## Cs2RbAuC4N4 (Cc, monoclinic)
r²SCAN results
calculated density: 3.689 g cm⁻³
⟨dNN⟩: 1.738 angstrom
unit cell dimension a: 14.39 angstrom
cell parameter along the b axis: 10.00 angstrom
c-axis lattice parameter: 8.674 angstrom
lattice angle β of the conventional cell: 109.8 deg

## CrC (Fm-3m, cubic), -0.8% equibiaxial strain in (110)
r²SCAN results
calculated density: 6.054 g cm⁻³
⟨dNN⟩: 2.053 angstrom
shortest Cr–neighbor distance in the first coordination shell: 2.053 angstrom
distance from Cr to its farthest first-shell neighbor: 2.068 angstrom
out-of-plane strain normal to (110): 0.694 %

## MnSi4 (I4/mmm)
r²SCAN results
calculated density: 3.792 g cm⁻³
⟨dNN⟩: 2.346 angstrom
avg. distance from Mn to its 8 NNs: 2.346 angstrom

## MgCo2Al3 (P4/mmm)
r²SCAN results
calculated density: 4.514 g cm⁻³
⟨dNN⟩: 2.507 angstrom
unit cell dimension a: 2.786 angstrom
c-axis lattice parameter: 10.57 angstrom
average Co-site bond length (8 nearest neighbors): 2.453 angstrom

## CoAlCu (I4mm, tetragonal)
GGA-PBEsol results
calculated density: 7.183 g cm⁻³
⟨dNN⟩: 2.429 angstrom
unit cell dimension a: 2.833 angstrom
c-axis lattice parameter: 8.607 angstrom
average Al-site bond length (12 nearest neighbors): 2.580 angstrom

## antifluorite Ca2Sn, uniaxial strain ε = -2% along [001]
r²SCAN results
calculated density: 3.106 g cm⁻³
⟨dNN⟩: 3.257 angstrom
shortest Ca–neighbor distance in the first coordination shell: 3.257 angstrom
distance from Ca to its farthest first-shell neighbor: 3.257 angstrom
mean transverse strain ε_trans: 0.366 %
observed: unstrained Ca2Sn (Pnma): density = 3.47 g/cm³ (single crystal, 273 K)

## MgCdZnO3 (P63mc, hexagonal)
r²SCAN results
calculated density: 5.240 g cm⁻³
⟨dNN⟩: 1.995 angstrom
unit cell dimension a: 3.334 angstrom
c-axis lattice parameter: 16.47 angstrom
average O-site bond length (4 nearest neighbors): 2.052 angstrom

## Sn3InO (Pm-3m, cubic), +1% equibiaxial strain in (001)
r²SCAN results
calculated density: 6.930 g cm⁻³
⟨dNN⟩: 2.638 angstrom
shortest Sn–neighbor distance in the first coordination shell: 2.415 angstrom
distance from Sn to its farthest first-shell neighbor: 2.458 angstrom
out-of-plane strain normal to (001): -0.779 %

## Hf3MoC4 (Pmmm)
r²SCAN results
calculated density: 11.89 g cm⁻³
⟨dNN⟩: 2.263 angstrom
unit cell dimension a: 3.222 angstrom
cell parameter along the b axis: 4.555 angstrom
c-axis lattice parameter: 6.467 angstrom
average Mo-site bond length (6 nearest neighbors): 2.260 angstrom

## CuGaAl2 (Cmcm, orthorhombic)
r²SCAN results
calculated density: 4.992 g cm⁻³
⟨dNN⟩: 2.512 angstrom
unit cell dimension a: 3.791 angstrom
cell parameter along the b axis: 8.880 angstrom
c-axis lattice parameter: 7.401 angstrom
average Cu-site bond length (9 nearest neighbors): 2.552 angstrom

## Hf2Zr2TiCrN6 (C2, monoclinic)
r²SCAN results
remark: not the ground state
calculated density: 9.028 g cm⁻³
⟨dNN⟩: 2.179 angstrom
unit cell dimension a: 5.467 angstrom
cell parameter along the b axis: 9.461 angstrom
c-axis lattice parameter: 5.469 angstrom
lattice angle β of the conventional cell: 109.9 deg

## Zr2SnS6 (C2/m)
r2SCAN+rVV10 results
calculated density: 3.939 g cm⁻³
⟨dNN⟩: 2.538 angstrom
unit cell dimension a: 13.40 angstrom
cell parameter along the b axis: 3.661 angstrom
c-axis lattice parameter: 8.765 angstrom
lattice angle β of the conventional cell: 104.6 deg

## SrSe (P63/mmc)
r²SCAN results
calculated density: 4.417 g cm⁻³
⟨dNN⟩: 3.155 angstrom
unit cell dimension a: 4.356 angstrom
c-axis lattice parameter: 7.623 angstrom
average Se-site bond length (6 nearest neighbors): 3.155 angstrom
observed: SrSe (phase not stated): density = 4.54 g/cm³ (cubic)

## TlO (I4/mmm, tetragonal)
r²SCAN results
calculated density: 9.025 g cm⁻³
⟨dNN⟩: 2.294 angstrom
unit cell dimension a: 4.062 angstrom
c-axis lattice parameter: 9.832 angstrom
average Tl-site bond length (4 nearest neighbors): 2.294 angstrom

## Ga3InAsSb2P (Pm)
r²SCAN results
calculated density: 5.300 g cm⁻³
⟨dNN⟩: 2.489 angstrom
unit cell dimension a: 5.956 angstrom
cell parameter along the b axis: 4.206 angstrom
c-axis lattice parameter: 8.422 angstrom
lattice angle β of the conventional cell: 90.14 deg

## W4SeTe7 (Cm)
r2SCAN+rVV10 results
calculated density: 9.418 g cm⁻³
⟨dNN⟩: 2.675 angstrom
unit cell dimension a: 28.91 angstrom
cell parameter along the b axis: 3.507 angstrom
c-axis lattice parameter: 6.073 angstrom
lattice angle β of the conventional cell: 102.1 deg

## Ca2MnN2 (C2/m, monoclinic)
GGA-PBEsol results
remark: not the ground state
calculated density: 3.660 g cm⁻³
⟨dNN⟩: 2.023 angstrom
unit cell dimension a: 10.70 angstrom
cell parameter along the b axis: 4.936 angstrom
c-axis lattice parameter: 6.462 angstrom
lattice angle β of the conventional cell: 119.9 deg

## Ga3PAsSb (Imm2, orthorhombic)
r²SCAN results
calculated density: 5.080 g cm⁻³
⟨dNN⟩: 2.463 angstrom
unit cell dimension a: 4.067 angstrom
cell parameter along the b axis: 4.069 angstrom
c-axis lattice parameter: 17.26 angstrom
average Ga-site bond length (4 nearest neighbors): 2.493 angstrom

## WMoPtAl (F-43m, cubic)
r²SCAN results
calculated density: 13.70 g cm⁻³
⟨dNN⟩: 2.703 angstrom
unit cell dimension a: 6.243 angstrom
average Pt-site bond length (8 nearest neighbors): 2.703 angstrom

## Mg4CuAg3Sb4 (P-43m, cubic)
r²SCAN results
calculated density: 6.069 g cm⁻³
⟨dNN⟩: 2.730 angstrom
unit cell dimension a: 6.429 angstrom
avg. distance from Ag to its 8 NNs: 2.811 angstrom
avg. distance from Cu to its 8 NNs: 2.707 angstrom

## Zr3AuN (Pm-3m)
r²SCAN results
calculated density: 9.159 g cm⁻³
⟨dNN⟩: 2.407 angstrom
unit cell dimension a: 4.446 angstrom
average Zr-site bond length (2 nearest neighbors): 2.223 angstrom

## LuInB2O6 (R-3, rhombohedral)
r²SCAN results
calculated density: 6.184 g cm⁻³
⟨dNN⟩: 1.545 angstrom
unit cell dimension a: 4.887 angstrom
c-axis lattice parameter: 15.87 angstrom
average In-site bond length (6 nearest neighbors): 2.177 angstrom

## CaAu5 (F-43m, cubic)
r²SCAN results
calculated density: 14.38 g cm⁻³
⟨dNN⟩: 2.910 angstrom
unit cell dimension a: 7.794 angstrom
average Ca-site bond length (16 nearest neighbors): 3.268 angstrom
observed: a = 7.747 Å (C15b)

## HfNb3Mo2N6 (P3m1, trigonal)
r²SCAN results
calculated density: 9.582 g cm⁻³
⟨dNN⟩: 2.185 angstrom
unit cell dimension a: 2.969 angstrom
c-axis lattice parameter: 16.65 angstrom
average Mo-site bond length (6 nearest neighbors): 2.174 angstrom

## PbMg2S2Se (Cmc21, orthorhombic)
HSE results
calculated density: 4.083 g cm⁻³
⟨dNN⟩: 2.539 angstrom
unit cell dimension a: 13.34 angstrom
cell parameter along the b axis: 7.569 angstrom
c-axis lattice parameter: 6.429 angstrom
average Mg-site bond length (6 nearest neighbors): 2.978 angstrom

## LuSeF (P63/mmc, hexagonal)
r²SCAN results
calculated density: 8.640 g cm⁻³
⟨dNN⟩: 2.508 angstrom
unit cell dimension a: 3.915 angstrom
c-axis lattice parameter: 7.905 angstrom
average Lu-site bond length (3 nearest neighbors): 2.260 angstrom

## Ti2Os (P-3m1, trigonal)
r²SCAN results
calculated density: 10.36 g cm⁻³
⟨dNN⟩: 2.689 angstrom
unit cell dimension a: 4.410 angstrom
c-axis lattice parameter: 5.445 angstrom
average Ti-site bond length (8 nearest neighbors): 2.711 angstrom

## ScCd3AlO6 (R3m)
r²SCAN results
calculated density: 5.725 g cm⁻³
⟨dNN⟩: 2.055 angstrom
unit cell dimension a: 3.362 angstrom
c-axis lattice parameter: 44.91 angstrom
average Cd-site bond length (4 nearest neighbors): 2.156 angstrom

## CsLuRuH6 (F-43m)
r²SCAN results
calculated density: 6.132 g cm⁻³
⟨dNN⟩: 1.941 angstrom
unit cell dimension a: 7.660 angstrom
average Cs-site bond length (12 nearest neighbors): 2.715 angstrom

## Ra2Fe4AsP3 (Amm2)
r²SCAN results
calculated density: 7.394 g cm⁻³
⟨dNN⟩: 2.442 angstrom
unit cell dimension a: 5.432 angstrom
cell parameter along the b axis: 5.431 angstrom
c-axis lattice parameter: 12.84 angstrom
average Fe-site bond length (8 nearest neighbors): 2.466 angstrom

## NiPt5Co2 (I4/mmm, tetragonal)
r²SCAN results
calculated density: 17.12 g cm⁻³
⟨dNN⟩: 2.696 angstrom
unit cell dimension a: 5.438 angstrom
c-axis lattice parameter: 7.557 angstrom
avg. distance from Ni to its 12 NNs: 2.703 angstrom
avg. distance from Pt to its 12 NNs: 2.703 angstrom

## SrMg6Y (P4/mmm, tetragonal)
r²SCAN results
calculated density: 2.419 g cm⁻³
⟨dNN⟩: 3.299 angstrom
unit cell dimension a: 6.805 angstrom
c-axis lattice parameter: 4.778 angstrom
average Sr-site bond length (12 nearest neighbors): 3.455 angstrom